{"compound": "amorphous InGaZnO4 generated with a cooling rate of 270 K/ps", "system": "O atom (bonded to 2 In and 2 Ga; 2.64 Å from the defect) at an O vacancy (charge 0; the missing O was bonded to 2 In and 1 Ga; nearest metals In at 1.7 Å, In at 2.1 Å, Ga at 2.4 Å, Ga at 3.1 Å and Ga at 3.4 Å)", "method": "LAK on r2SCAN geometries", "remark": "such values missed their lab check; a learned potential made the glass; the structure isn't a minimum in HSE06", "quadrupole coupling C_Q of ¹⁷O [MHz]": -2.35}